Calculated properties

formula  space group  case  method  remark  result
a 3-atom Fe cluster on W(110), with half a layer of O in threefold hollows (2×1)  -  lowest form found, including any reaction with the surface  r²SCAN+rVV10  this method missed its lab check; it reacts with the surface, and a lower structure may well be missing  energy released per atom when isolated adatoms aggregate into the cluster (positive if exothermic) 0.47 eV; energy per metal atom referenced to the bulk phase of the metal 0.89 eV; cluster binding energy per atom with respect to atoms in vacuum (> 0 if bound) 4.00 eV
Ru(CO)2/RuAl(110) with mixed Al/Ru termination  -  -  rev-vdW-DF2  -  minimum bond length from adsorbed-species ruthenium to surface aluminum 2.45 Å; shortest Ru-Ru bond length at the adsorbate/surface interface 2.76 Å; minimum bond length from adsorbed-species carbon to surface ruthenium 1.97 Å; minimum bond length from adsorbed-species carbon to surface aluminum 2.32 Å; minimum bond length from adsorbed-species oxygen to surface ruthenium 2.24 Å; max. Ru-C bond length (adsorbate) 2.41 Å
interstitial O at the coincidence interface of Pnma NiSi(010) with two sheets of graphene  -  one solute atom per 1.13 nm², matched at 4:21 surface cells, rotated by 12.6°, graphene strained by 2.4% and 1%  r²SCAN+rVV10  not checked against measurements; an idealized interface, with no sites tried inside the graphene  free-surface segregation energy from its most stable form, which pushes one Ni off its site into an interstice, in bulk NiSi (negative if bound) (solute on the NiSi fracture surface) -3.70 eV
cubic InP  F-43m  V_In-mediated Fe_In diffusion, path: the lowest for long-range travel, charge -3  r²SCAN  a rival form or path lies close; this method missed its lab check  activation energy for migration under hydrostatic strain, volume change -1.5% 1.520 eV; activation energy for migration under hydrostatic strain, volume change +1.5% 1.517 eV; diffusion barrier with -2% equibiaxial strain applied in the (001) plane (most favourable orientation) 1.380 eV; diffusion barrier with +2% equibiaxial strain applied in the (001) plane (most favourable orientation) 1.401 eV; migration energy at -1% strain under uniaxial stress along [110], most favorable orientation 1.470 eV; migration energy at +1% strain under uniaxial stress along [110], most favorable orientation 1.486 eV
the aqueous cleavage of the Hf-O bond of Hf(OH)3-OTi(OH)3 (a cluster model of doped or mixed HfO2) by HF  -  3 further explicit waters, etchant at 1 mol/L, an alternative to the lowest path found, a path on which the metal first binds the new group  LC-ωPBE-D3(BJ)/SMD//B3LYP-D4  this method missed its lab check; the metal has fewer neighbors than in many solids, so may react far more easily than its film; the metal may hold too few waters; ωB97M-V's barriers on metals are below measured ones; forms with a further bridge, which can be much lower, were left out  free energy of activation ΔG_act (25 °C, max. rise from reactants or any prior minimum) 73.6 kJ/mol
surface formed by adsorbing HBr on bare rutile SnO2(110) at an areal density of 4.7 nm⁻²  -  removal of one surface atom as SnBr4(g), surface unit cell of 1.29 nm²  rev-vdW-DF2//r²SCAN+rVV10  not checked against measurements; an upper bound; sensitive to the slab's thickness  ΔE_removal at the most favorable site found, with any ligands drawn from the surface 4.59 eV
polar Pca2_1 Hf0.5Zr0.5O2(111) slab between the (0001) faces of two ruthenium electrodes shorted together  -  6 cation planes thick, ordered alloy, hcp Ru strained to fit the film, abrupt single-domain model, polarization counted from cubic fluorite, with Zn in place of all the outermost cations and 1 O removed for each outermost cation at its top interface, polarized toward the top interface  r²SCAN+rVV10  not checked against measurements  polarisation perpendicular to the film for its central atomic structure at E = 0, relative to Fm-3m fluorite 40.8 μC cm⁻²; electric flux density at the center of the film 43.2 μC cm⁻²; through-thickness strain in the middle of the film relative to bulk strained to the same in-plane lattice 0.0 %; mean out-of-plane polar cation–anion off-centring in the bulk material 0.17 Å
hydroxylated α-Al2O3(0001), with 15.3 bridging OH per nm²  -  reaction O-H* + O-B(OH)2* → (O)2B(OH)* + H2O (condensation; following O-H* + BCl3 → O-BCl2* + HCl and then O-BCl2* + H2O → O-BCl(OH)* + HCl and then O-BCl(OH)* + H2O → O-B(OH)2* + HCl; the grafted B is bonded to one O of the surface), 1.37 nm² cell  r²SCAN+rVV10  -  zero-point correction to the activation barrier -0.10 eV; zero-point energy correction to ΔE, products separated -0.16 eV
clean anatase TiO2(101)  -  surface Ti atom (bonded to 5 O, and to F of the adsorbate; 0.9 Å below the adsorbate-free surface's top heavy atom) beside intact adsorbed octafluorocyclobutane, 0.86 nm⁻² coverage  HSE06 ΔSCF on r²SCAN+rVV10 geometries  its lab check passed, but had no case like this; less sure for a transition metal in a compound  Ti 2p3/2 BE shift from the substrate signal -0.13 eV
one Cu adatom at the A step of Hf(0001), the step with a square microfacet  -  -  PBEsol  the same calculation in r2SCAN+rVV10 missed its lab check on metal adatoms  E_ads(step foot) relative to the gas-phase atom (negative = exothermic) -4.452 eV
cubic O3Y2  Ia-3  nickel incorporated on the yttrium sublattice, on Y bonded to 6 O at 2.28 Å on average, magnetization 1 μB per cell at charge 0 and 2 μB per cell at charge -1  HISS  the host also self-traps holes; such values missed their lab check  vertical emission energy for radiative hole capture at charge state -1 0.40 eV; vertical photoionization energy for hole emission from charge state 0 3.22 eV
gas-phase ligand exchange Al(CH3CH(CH3)O)(CH3)2 + GeH4 → AlH(CH3)2 + GeH3OCH(CH3)2  -  -  ωB97M-V//ωB97X-D3(BJ)  not checked against measurements  molar reaction enthalpy Δ_rH at T = 298 K 122.0 kJ/mol; ΔG_rxn (100 °C, 1 bar) 114.2 kJ/mol; ΔG_rxn (200 °C, 1 bar) 111.5 kJ/mol; ΔG_rxn (300 °C, 1 bar) 108.8 kJ/mol; ΔG_rxn (400 °C, 1 bar) 105.9 kJ/mol
amorphous GeS2 network  -  one Cl2 molecule, lowest-energy solute site in one amorphous cell, centred 1.41 Å from the nearest atom of the solute-free host, minimum solute–host separation r(Cl–S) = 2.76 Å  r²SCAN on r²SCAN+rVV10 geometries  not checked against measurements; a learned potential made the glass; for the intact gas, which may also react with the glass  incorporation energy E_inc (free-gas reference, negative means bound) -0.08 eV
gaseous As(NMe2)2  -  name: bis(dimethylamido)arsenic  G0W0@ωB97X-D3(BJ)//ωB97X-D3(BJ)  not checked against measurements  BE of occupied level 13 (levels counted from the highest, degeneracies grouped) 15.2 eV; BE of occupied level 14 (levels counted from the highest, degeneracies grouped) 15.5 eV; BE of occupied level 15 (levels counted from the highest, degeneracies grouped) 15.9 eV; BE of occupied level 16 (levels counted from the highest, degeneracies grouped) 17.9 eV; BE of occupied level 17 (levels counted from the highest, degeneracies grouped) 20.1 eV; BE of occupied level 18 (levels counted from the highest, degeneracies grouped) 21.2 eV
O vacancy near the amorphous Al2O3/amorphous SiO2 interface  -  4.7 Å from interface 1 in a-SiO2, coordinated by 2 Si  HSE06  one site in one model; a metastable level; the carrier is trapped on other atoms nearby; its rebonding leaves an atom further out short of a bond; this method missed its lab check  E(+2/+1) − E_V, with E_V of amorphous Al2O3 3.25 eV; (+2/+1) charge transition level below the CBM of amorphous Al2O3 2.18 eV; (+2/+1) charge transition level below the CBM of amorphous SiO2 3.70 eV; E(+1/0) − E_V, with E_V of amorphous Al2O3 1.36 eV; (+1/0) charge transition level below the CBM of amorphous Al2O3 4.08 eV
amorphous In-Ga-O with In:Ga = 1:1  -  Ga atom (bonded to 5 O; 3.67 Å from the defect) at an O vacancy holding two H (charge +2; as one H on metal and a hydroxyl; the missing O was bonded to 2 In and 1 Ga; nearest metals Ga at 1.8 Å, In at 2.3 Å, In at 2.9 Å, In at 3.7 Å and Ga at 3.7 Å)  HSE06 on r²SCAN geometries  such values missed their lab check; a learned potential made the glass  ⁷¹Ga NMR quadrupolar coupling parameter C_Q -14.4 MHz